## gaseous LaCp2(SH)⁻, doublet, anion of: bis(cyclopentadienyl)(sulfanyl)lanthanum
ωB97X-D3(BJ) results
shortest La-C distance (center to ligand): 2.777 Å
longest La-C distance (center to ligand): 2.840 Å
La-S distance: 2.800 Å
Cp-La-Cp angle: 127 degrees
smallest Cp-La-S angle: 105 degrees
largest Cp-La-S angle: 109 degrees